Computed values

Formula & Functional & Remark & Result \\
\hline
the gas-phase reaction SnCl3(StBu) → SnCl3 + StBu & r2SCAN-D4//PBE0-D3(BJ) & not checked against measurements & bond dissociation enthalpy (BDE) at 298 K 260.0 kJ/mol \\
gas-phase reaction ZnMe2(PMe3) → ZnMe2 + PMe3 & ωB97M-V//PBE0-D3(BJ) & not checked against measurements & bond dissociation enthalpy (BDE) at 298 K 24.1 kJ/mol; ΔG$_{rxn}$ at 298 K and 1 bar -12 kJ/mol; ΔG$_{rxn}$ at 500 K and 1 bar -40 kJ/mol; ΔG$_{rxn}$ at 700 K and 1 bar -67 kJ/mol \\